formula  space group  case  theory  result
Tl2AsBi  I-42d  +1.2% biaxial strain in the (110) plane  PET-OMat-S (machine-learned potential)  elastic strain energy 2.110 meV/atom; mean in-plane normal stress in the tension-positive convention 0.705 GPa
trigonal Ga3B3As4Bi2  No. 156  under uniaxial strain of +4.5% in the [11-20] direction, other dimensions fixed  r²SCAN  elastic strain energy 18.24 meV/atom; uniaxial tensile stress (negative in compression) 6.095 GPa
rhombohedral CdTl4P4Se  No. 160  +2.4% [1-100] uniaxial strain  SevenNet-0+D3(BJ) (machine-learned potential)  elastic strain energy 1.885 meV/atom; uniaxial tensile stress (negative in compression) 0.940 GPa
orthorhombic CoNiFeCu  No. 25  biaxial ε∥ = -1.5%, (001) plane  EAM (force field)  elastic strain energy 3.876 meV/atom; mean in-plane normal stress in the tension-positive convention -3.680 GPa
Hf2Ti2NbN5  R-3m  -1.2% biaxial strain in the (0001) plane  PET-MAD-S 1.6 (machine-learned potential)  elastic strain energy 3.324 meV/atom; mean in-plane normal stress in the tension-positive convention -4.196 GPa
hexagonal YNiIn  No. 189  biaxial ε∥ = +2%, (10-10) plane  SevenNet-l3i5 (machine-learned potential)  elastic strain energy 4.125 meV/atom; mean in-plane normal stress in the tension-positive convention 1.584 GPa
In3AlN3As  Pm  +2.4% biaxial strain in the (100) plane  PET-OMat-S+D3(BJ) (machine-learned potential)  elastic strain energy 11.89 meV/atom; mean in-plane normal stress in the tension-positive convention 4.603 GPa
LaCrO3  R-3c  -3% biaxial strain in the (10-10) plane  CHGNet 0.3.0 (machine-learned potential)  elastic strain energy 13.74 meV/atom; mean in-plane normal stress in the tension-positive convention -6.359 GPa